crystal & case & method & remark & mean nearest-neighbor distance of Ge [Å] & shortest nearest-neighbor distance of Ge [Å] & longest nearest-neighbor distance of Ge [Å] & displacement of Ge from the lattice site [Å] & mean nearest-neighbor distance of the replaced atom in the undoped host [Å] & mean linear lattice strain if the cell were freed [%] \\
\hline
heavily Ge-doped 4H-SiC (P6_3mc) with 2.78% substitution on the C sublattice (1.3×10²¹ cm⁻³) & periodic array of neutral dopants, site beside 4 Si (quasi-cubic), at the undoped r2SCAN lattice, site symmetry 3m & r2SCAN & not checked against measurements; another form is close in energy, and other methods may prefer it & 2.151 & 2.149 & 2.157 & 0.03 & 1.887 & 0.759 \\